Computed values

Crystal & Space group & Case & Theory & Result \\
\hline
Cs3Ag3Sb2 & R-3m & temperature: 600, doping: 20 & scattering in proportion to the density of states in r2SCAN with spin-orbit coupling & n-type Seebeck coefficient S (n = 10²⁰ cm⁻³, T = 600 K, scattering rate ∝ DOS) -87 μV/K; S (p = 10²⁰ cm⁻³, T = 600 K, τ⁻¹ ∝ DOS) 278 μV/K \\
NbTcB2 & Amm2 & - & r2SCAN & average volume per atom 10.6 Å^3/atom \\
KFe2S2 & I4/mmm & - & HSE06 & calculated band-gap energy 1.38 eV \\
trigonal KCu3S2 & P-3m1, no. 164 & - & HSE06 & magnetic moment 0.00 μB/atom \\